Computed values

Calculations on Mg_{Nb} in NbO (niobium(II) oxide) (Pm-3m) (1 out of 12) with HSE06 yield a substitution energy of 0.37 eV. With MS-PBEl, we obtain for Pd substituting for Ge in A15 Mo3Ge (Pm-3n) (1 in 8) (remark: doubtful: it includes the strain energy of another functional's geometry) a substitution energy of 0.70 eV. Calculations on Ba_{Sr} in SrRuCoAs2 (I-4m2) (1 out of 5) with AM05 (remark: doubtful: it includes the strain energy of another functional's geometry) yield a substitution energy of -0.04 eV. With SevenNet-l3i5 (machine-learned potential), we obtain for Co_{Au} (site 2 of 3) in La2Au4CuGa3 (P-4m2) (1 out of 16) a substitution energy of 0.77 eV. With r2SCAN+SOC, we obtain for B_{C} (site 4 of 6) in ordered SnSi2.5Ge0.5C3 (R3m) (1 out of 18) (remark: doubtful: it includes the strain energy of another functional's geometry) a substitution energy of -0.49 eV. With vdW-DF-C09, we obtain for Cd_{Mg} in Mg4Co (I4/m) (1 out of 20) (remark: doubtful: it includes the strain energy of another functional's geometry) a substitution energy of -0.18 eV. Calculations on Re substituting for Ga in beta-GaS (P63/mmc) (1 in 16) with LDA (remark: doubtful: it includes the strain energy of another functional's geometry) yield a substitution energy of 3.84 eV. With r2SCAN, we obtain for Cl_{Se} in Tl3VSe4 (I-43m) (1 out of 16) a substitution energy of -0.54 eV. Calculations on Sr_{Ba} in Ba2ZrFeO6 (Fm-3m) (1 out of 6) with PBEsol yield a substitution energy of -0.09 eV. With PBEsol+D3, we obtain for Hg_{Zn} in ordered Mg0.25Cd0.25Zn0.5S (I-42m) (1 out of 8) (remark: doubtful: it includes the strain energy of another functional's geometry) a substitution energy of 1.06 eV. With r2SCAN, we obtain for Al substituting for Mg (13-fold site) in Mg6CoSn2 (P-62m) (1 in 18) (remark: doubtful) a substitution energy of 0.22 eV. Calculations on Si_{C} in KC (I4_1/acd) (1 out of 16) with PBEsol yield a substitution energy of 1.39 eV.